With PBEsol (partly with r2SCAN force constants) + T-matrix and Boltzmann transport, we obtain for Ba on Si's site in 3C-SiC (F-43m) (charge +2, 4 unpaired electrons, no free-carrier scattering) (remark: the same calculation in r2SCAN missed its lab check on dopants that give free carriers; the defect's scattering is probably a little low; leaves out scattering by the defect's spin or reorientation; may not be converged in the phonon mesh; rough, as it's largely extrapolated to long waves) a lattice thermal conductivity (LTC) with 1 × 10^21 defects/cm^3 at T = 300 K of 40.4 W/(m K).